First-principles data

rhombohedral CoFe (R3̄m), (101̄0) facet, film thickness 5.7 Å by DFT (PBEsol) -> electron work function 4.65 eV
tetragonal NaAlSi (P4/nmm), (100) facet, film thickness 16.4 Å by PBE+D3(BJ) -> electron work function 3.56 eV
hexagonal TaP (P6̄m2), (112̄0) facet, film thickness 8.2 Å by DFT (PBEsol) -> electron work function 4.25 eV
tetragonal YFe₂Si₂ (I4/mmm), (100) facet, film thickness 9.8 Å by DFT (PBE) (remark: doubtful) -> electron work function 4.35 eV
tetragonal TaRu₂Al (P4/mmm), (110) facet, film thickness 4.4 Å by DFT (PBE) -> electron work function 4.63 eV
HfMoN2 (P-6m2), (11-20) surface, 5.4 Å film by PW91 -> electron work function 3.21 eV
orthorhombic ordered Hf₁.₅Ti₀.₅N (Amm2), (010) facet, film thickness 7.5 Å by revPBE -> electron work function 2.94 eV
Ag₂In₅, film, in (001) orientation,, ~7 Å thick ({210} of the parent cubic lattice), outermost In replaced by Al by DFT (PBEsol) -> electron work function 4.29 eV
delta1-MoN, (112̄0) facet, film thickness 7.2 Å by DFT (r2SCAN) -> electron work function 4.37 eV; vs measured: MoN (phase not stated): work function 5.33 eV (capacitor top electrode material)
In, (100) film, about 8 Å thick, with Sn for the outermost In by DFT (PBEsol) -> electron work function 3.99 eV
TaMoN2 (P-3m1), (10-10) surface, 5.0 Å film by DFT (PBE) -> electron work function 4.57 eV
orthorhombic CoPdNiSi₆ (Imm2), (100) facet, film thickness 7.7 Å by DFT (PBEsol) -> electron work function 4.91 eV